Simulation summary

Formula	System	Method	Remark	Result
bare monoclinic HfO2(001)	C atom (bonded to 2 C and N) of intact adsorbed aniline, coverage 0.95 per nm²	HSE06 ΔSCF on r2SCAN+rVV10 geometries	not checked against measurements; the surface is metastable, as it has a lower form	core-level C 1s binding-energy shift (relative to C bonded to N and 2 C in gaseous aniline) 0.17 eV
a-InGaZnO (In:Ga:Zn = 2:3:1) with one O atom replaced by N	O site originally coordinated by two Ga at 1.84 and 1.87 Å and one In at 2.07 Å	HSE06	a learned potential made the glass; not checked against measurements, and a related check on crystals missed; the RPA puts such levels lower in energy; one site in one model	transition level below conduction band (+1/-1) 1.36 eV